| Crystal | Symmetry | System | Theory | Remark | Magnetic moment per atom [μB/atom] |
|---|---|---|---|---|---|
| FePtPdNi | Cmmm | - | PBEsol | - | 1.07 |
| TlSbVO4 | P4322 | - | r2SCAN | - | 0.00 |
| rutile VO2 | P42/mnm | AFM, alternating (110) planes | LDA+U | - | 0.00 |
| B2 RhMn | - | - | PBE | not the ground state | 0.00 |
| Y2Ti2O3S3 | P-4m2 | at 5 GPa | PBEsol | - | 0.07 |
| LiTi2Fe6O13 | P1 | - | r2SCAN | - | 0.86 |
| Cd4MnS5 | R3m | -3% biaxial (0001) strain at constant perpendicular cell length | LDA+U | - | 0.50 |
| TiVO4 | Cm | +2.4% biaxial (010) strain at constant perpendicular cell length | PBE | - | 0.17 |